Simulation summary

When Al3ZnIn2 in P4/mmm is calculated with HSE (remark: doubtful), the N(E) within ~0.2 eV of EF is 0.369 states/eV per atom.

When Hf2TaNb5S12 in P1 is calculated with GGA-PBEsol, the elastic Debye temperature θD is 344.0 K.

When GaInS2 in R3m is calculated with GGA-PBEsol, the atomic volume is 19.9 Å^3/atom.

When CaIn2Te4 in I4/m is calculated with HSE, the unit cell dimension a is 8.543 Å, the unit-cell edge length c is 7.261 Å, the crystallographic density Dx is 4.889 g/cm3 and the mean distance to the closest neighbouring atom is 2.865 Å.

We ran r2SCAN+SOC on TaNb3C3 in R3m and found that its formation energy is -0.67 eV per atom.

We ran r2SCAN+D3(BJ)+SOC on BaTiP2 in C2/m and found that its N(E) within ~0.4 eV of EF is 0.266 states/eV per atom.

When RaAgSF in P4/nmm is calculated with PET-MAD-S 1.6 (machine-learned potential) (remark: without LO-TO splitting), the maximum zone-center phonon frequency (no LO-TO splitting) is 270 1/cm.

When Zr3Pd in Pm-3n is calculated with GGA-PBEsol, the lowest zone-center optical phonon frequency (negative if imaginary) is 97.17 1/cm.

When MgMn2O3 in Immm (on the lattice of MgCu2O3) is calculated with PBEsol+SOC, the theoretical VBM–CBM gap is 0.00 eV.

When RbCoSe2 in I-4m2 is calculated with PBEsol+DMFT, the largest long-lived d-shell local moment in the paramagnetic state is 0.496 Bohr magnetons, the maximum instantaneous local moment of a d shell is 1.589 Bohr magnetons and the mass enhancement m*/m is 1.456.

We ran SevenNet-0 (machine-learned potential) on Zn2Al3InO8 in R-3m and found that its K0 is 168 GPa.

When CoNi2Ru in I4/mmm is calculated with SevenNet-0 (machine-learned potential), the formation energy is 0.09 eV per atom.

We ran r²SCAN on AgNi3AuSn in R3m (remark: doubtful: the cell and its end members may not have kept one structure) and found that its excess enthalpy over a mechanical mixture of F-43m AgNi4Sn and F-43m AgAu4Sn is 43.69 meV atom⁻¹.

We ran HSE on gamma-TiAl (+1.2% [001]/[110] shear strain) and found that its theoretical VBM–CBM gap is 0.00 eV. As measured, unstrained TiAl (phase not stated) has a band gap of 0 eV (metallic, no gap).

We ran PBEsol+D3(BJ) on Ca2MgO3 in P-3m1 (remark: without LO-TO splitting) and found that its maximum zone-center phonon frequency (no LO-TO splitting) is 576 1/cm.

We ran r2SCAN+rVV10 on Li2HfCl6 in R-3 (-2% uniaxial deformation along [11-20]) and found that its strain energy is 1.378 meV atom⁻¹ and its uniaxial normal stress (compression negative) is -1.016 GPa.